Simulation summary

ScBi3Ru2O9 in C2/m, at 5 GPa
functional: DFT (r2SCAN)
magnetization M: 0.15 μ_B/atom

Hg2Pb3S4Se in I-4m2, lattice fixed to that of Cd3Hg2S4Se
functional: DFT (r2SCAN)
remark: doubtful
conduction-band effective mass: 0.54 m0

PbIn6Sr2 in P-3m1
functional: MACE-MPA-0 (machine-learned potential)
shear modulus (VRH average): 3.60 GPa
Young's modulus (Voigt–Reuss–Hill average): 10.38 GPa
elastic constant C11: 34.39 GPa
elastic constant C12: 29.15 GPa
elastic constant C13: 25.05 GPa
elastic constant C33: 36.15 GPa

Hf3FeIr2 in P4/mmm, -2.4% biaxial strain in the (001) plane
functional: SOGGA
spin polarization P close to the Fermi level: 9.09 %
maximum spin magnetic moment on a single atom: 0.939 μ_B
E(ε) − E(0): 7.659 meV per atom
average in-plane stress (σ_xx + σ_yy)/2 (tensile > 0): 1.561 GPa

NbNaCs2OBr5 in I4mm
functional: SevenNet-0 (machine-learned potential)
remark: without LO-TO splitting
maximum zone-center phonon frequency (no LO-TO splitting): 921 1/cm

TiMo2SiC4 in P3m1
functional: DFT (r2SCAN)
bulk modulus B: 211 GPa

CsSrP in P4/nmm
functional: hybrid DFT (HSE06)
computed E_g^dir: 2.055 eV
shear modulus (VRH average): 9.09 GPa
Young's modulus (Voigt–Reuss–Hill average): 23.76 GPa
elastic constant C11: 41.00 GPa
elastic constant C12: 6.17 GPa
elastic constant C13: 13.91 GPa

Mo3Te4 in R-3, under uniaxial strain of +1% in the [0001] direction
functional: r2SCAN+D3(BJ)-ATM
E(ε) − E(0): 0.289 meV per atom
applied uniaxial stress (σ > 0 for tension): 0.316 GPa

PtFe7 in I4/mmm
functional: EAM (force field)
elastic constant C44: 128.1 GPa
ν_VRH: 0.311
polycrystalline longitudinal elastic wave velocity v_l: 5.536 km/s
polycrystalline transverse sound velocity: 2.901 km/s
elastic-constant Debye temperature T_D: 427.3 K

Ba4Sb2S in I4/mmm
functional: rev-vdW-DF2
remark: doubtful: it includes the strain energy of another functional's geometry
heat of formation: -1.30 eV per atom

CaO
functional: TASK
optical transition energy (median): 10.90 eV

In3Pt3Sc2Zr in Amm2
functional: hybrid DFT (HSE06)
cell volume per atom: 19.3 Å3/atom

Rb2CaZn2S4 in C2/m
functional: SevenNet-0 (machine-learned potential)
shear modulus (VRH average): 14.08 GPa
Young's modulus (Voigt–Reuss–Hill average): 36.08 GPa
ν_VRH: 0.281
polycrystalline longitudinal elastic wave velocity v_l: 3.714 km/s
polycrystalline transverse sound velocity: 2.050 km/s
elastic-constant Debye temperature T_D: 229.9 K

Pb2SeTe in Fd-3m
functional: PET-OMAD-S (machine-learned potential)
heat of formation: -0.45 eV per atom

Sn2VHfS8 in P3m1, AFM stacking of FM (0001) layers
functional: rVV10
mean density of states in a window of roughly ±0.4 eV centred on E_F: 0.269 states/eV per atom
maximum spin magnetic moment on a single atom: 1.217 μ_B
energy difference E − E_FM (reference initialized as FM): -0.03 meV per V atom

C9H3BCl4F2N2 in P-1
functional: HISS
conduction-band effective mass: 3.04 m0